DFT results

formula, system, functional, remark, binding energy (positive if bound) relative to 2 separate atoms of interstitial H 5.0 Å into the amorphous SiO2 (Fermi level at mid-gap of amorphous InGaZnO4) [eV]
V_O–2H complex near the a-SiO₂/a-InGaZnO₄ interface in model 2, "a-SiO₂ side of interface 1, d = 0.4 Å", DFT-HSE06, "one site in one model; includes a wider rearrangement of the stack; the passivant doesn't stay bonded at the defect; binding against interstitial H probably comes from the glass's unlike sites, not an attraction; an unsure charge correction; its depth differs with its charge; not checked against measurements", 1.70